Computed values

Ru impurity in hexagonal niobium mononitride (P-6m2, no. 187) (Δμ$_i$ ≤ 0 and vacancy E$_f$ ≥ 0 as the only bounds on the rich limits, no limits from other compounds) was studied in optB86b-vdW on r2SCAN geometries (remark: the same calculation in r2SCAN missed its lab check), where its equilibrium activation energy of diffusion by Nb vacancies, from its most stable site (Nb-rich) equals 5.86 eV and its equilibrium activation energy of diffusion by Nb vacancies, from its most stable site (N-rich) equals 3.19 eV.